Calculated properties

Task: estimate the PET-MAD-S 1.6 (machine-learned potential) result for trigonal AlGaPSb (space group P3m1) (+2.25% shear strain between [0001] and [11-20]).
Answer: wavenumber of the lowest-lying optical phonon at the Brillouin zone centre (negative if imaginary) 62.31 1/cm

Task: estimate the DFT-HSE06 result for tetragonal As₂NbPb₂Ti (space group P4mm).
Answer: wavenumber of the lowest-lying optical phonon at the Brillouin zone centre (negative if imaginary) -38.79 1/cm

Q: What does SevenNet-l3i5 (machine-learned potential) give for tetragonal Co₃Cr₂ (space group I4/mmm)?
A: The wavenumber of the lowest-lying optical phonon at the Brillouin zone centre (negative if imaginary) is 131.0 1/cm.

Q: What does EAM (force field) give for orthorhombic AlCuW (space group Imma)?
A: The wavenumber of the lowest-lying optical phonon at the Brillouin zone centre (negative if imaginary) is 47.63 1/cm.

Q: What does MACE-MPA-0 (machine-learned potential) give for monoclinic Ta₂Ti₃ (space group C2/m) (remark: doubtful: it relaxed to a cell whose proportions differ from the given one's by over 8%)?
A: The wavenumber of the lowest-lying optical phonon at the Brillouin zone centre (negative if imaginary) is 71.29 1/cm.

Task: estimate the PET-OMat-S (machine-learned potential) result for tetragonal GaLi₃Te₄ (space group I4̄2m).
Answer: wavenumber of the lowest-lying optical phonon at the Brillouin zone centre (negative if imaginary) 38.43 1/cm

Q: What does PET-OMat-S (machine-learned potential) give for Mn2SnSe4 (space group I-42m) (remark: doubtful: it relaxed to a cell whose proportions differ from the given one's by over 8%)?
A: The wavenumber of the lowest-lying optical phonon at the Brillouin zone centre (negative if imaginary) is 62.82 1/cm.

Q: What does DFT-PBEsol give for monoclinic FePtSe₄ (space group P2₁/c) (remark: doubtful)?
A: The wavenumber of the lowest-lying optical phonon at the Brillouin zone centre (negative if imaginary) is 69.11 1/cm.

Task: estimate the DFT-PBEsol result for tetragonal CrHf₂Ir (space group P4/mmm).
Answer: wavenumber of the lowest-lying optical phonon at the Brillouin zone centre (negative if imaginary) 97.08 1/cm

Task: estimate the SevenNet-0 (machine-learned potential) result for monoclinic C₂Cr₂HfN₂Ta (space group C2/m).
Answer: wavenumber of the lowest-lying optical phonon at the Brillouin zone centre (negative if imaginary) -99.16 1/cm

Task: estimate the DFT-r2SCAN result for PdNiCuSn (space group Pmmm) (+3.6% shear strain between [001] and [010]).
Answer: wavenumber of the lowest-lying optical phonon at the Brillouin zone centre (negative if imaginary) 110.8 1/cm

Q: What does SevenNet-0 (machine-learned potential) give for La3Zn2Hg4 (space group C2/m)?
A: The wavenumber of the lowest-lying optical phonon at the Brillouin zone centre (negative if imaginary) is 16.22 1/cm.

Task: estimate the PET-OMAD-S (machine-learned potential) result for monoclinic Pt₅Rh₂ (space group C2/m).
Answer: wavenumber of the lowest-lying optical phonon at the Brillouin zone centre (negative if imaginary) 96.97 1/cm

Task: estimate the DFT-PBEsol result for tetragonal Co₈Cu (space group I4/mmm).
Answer: wavenumber of the lowest-lying optical phonon at the Brillouin zone centre (negative if imaginary) 167.5 1/cm

Q: What does PET-MAD-S 1.6 (machine-learned potential) give for monoclinic Ag₃Cu₇ (space group C2/m)?
A: The wavenumber of the lowest-lying optical phonon at the Brillouin zone centre (negative if imaginary) is 67.94 1/cm.

Task: estimate the PET-OMat-S (machine-learned potential) result for Hf3Ti3Ni4Zn2 (space group I4mm) (I4mm order with 78% unlike pairs).
Answer: wavenumber of the lowest-lying optical phonon at the Brillouin zone centre (negative if imaginary) -57.79 1/cm